orthorhombic V2AuS4(100) [Imm2] (7.8 Å film) was studied in r2SCAN, where its N(E) within ~0.2 eV of EF equals 0.505 states/eV per atom.
Within PET-OMAD-S (machine-learned potential), a neutral yttrium vacancy in tetragonal YRh2As2 [P4/nmm] (30-atom cell, from the pure elements) is found to have a formation enthalpy of 3.83 eV.
Within BEEF-vdW, a two-dimensional (2D) nanosheet of orthorhombic VSnS4 [Pmn2_1] (1 layer) is found to have a N(E) within ~0.2 eV of EF of 0.388 states/eV per atom, a spin polarisation of the electronic states near the Fermi level of 85.50 % and a maximum site-projected spin moment of 1.039 μB.
Within r2SCAN, tetragonal CaY2Zn2(100) [P4/mbm] (12.3 Å film) is found to have a calculated band-gap energy of 0.00 eV.
Within PET-MAD-S 1.6 (machine-learned potential), La4AgZn2Al [R-3m] is found to have a polycrystalline shear modulus in the Voigt-Reuss-Hill approximation of 13.90 GPa, an isotropic Young's modulus in the Voigt–Reuss–Hill (VRH) scheme of 38.03 GPa, an elastic stiffness c11 of 71.60 GPa, an elastic stiffness c12 of 38.95 GPa, an elastic stiffness c13 of 32.69 GPa and an elastic stiffness c33 of 79.80 GPa.
Within HSE06, Al substituting for Mg in MgZrCo4 [F-43m] (1 in 4) (remark: doubtful) is found to have a net spin magnetization integrated over the cell of 25.08 μB.
monoclinic chromium diarsenide [C2/m] was studied in PBEsol, where its V/N equals 14.8 Å³ per atom.
Within r2SCAN, a neutral Ge vacancy (site 2 of 7) in SiGe [P1] (28-atom cell) is found to have a maximum host-atom displacement of 2.238 Å.
Within PET-MAD-S 1.6 (machine-learned potential), rhombohedral Ca4N2BrI(11-20) [R-3m] (3.7 Å film) is found to have an E_surf of 0.52 J/m2.
Within PBEsol+D3(BJ)+SOC, the (001) surface of GaAlP2 [P2/m] (6.5 Å film) is found to have an ionization potential of 5.61 eV.
Within HISS, cubic Pd3In(311) [Pm-3m] (7.2 Å film) is found to have a vacuum work function of 4.53 eV.
tetragonal Nb8Ir(100) [I4/mmm] (19.4 Å film) was studied in r2SCAN, where its vacuum work function equals 3.69 eV.
Within r2SCAN, a neutral titanium vacancy (site 2 of 2) in tetragonal Ti3NbPt12 [P4/mmm] (32-atom cell) is found to have a N(E) within ~0.4 eV of EF of 0.481 states/eV per atom.
Within PET-OMat-S (machine-learned potential), tetragonal NbIr2 [I4_1/amd] is found to have an elastic stiffness c44 of 145.8 GPa, a Poisson's ratio (Voigt–Reuss–Hill average) of 0.283, a longitudinal sound velocity vl (polycrystalline) of 5.254 km s⁻¹, a transverse sound velocity vt of the polycrystalline aggregate of 2.889 km s⁻¹ and a Debye temperature from elastic constants of 384.1 K.
Within HSE06, orthorhombic HfPtGe(001) [Pnma] (7.6 Å film) is found to have an E_surf of 2.20 J/m2.
orthorhombic NbFeGe(010) [Pnma] (9.5 Å film) was studied in r2SCAN, where its N(E) within ~0.2 eV of EF equals 0.608 states/eV per atom, its spin polarisation of the electronic states near the Fermi level equals -29.57 % and its maximum site-projected spin moment equals 3.014 μB.